Simulation summary

## gaseous WCl5(py), name: pentachloro(pyridine)tungsten
ωB97X-D3(BJ) results
largest chlorine–tungsten–nitrogen bond angle: 180 °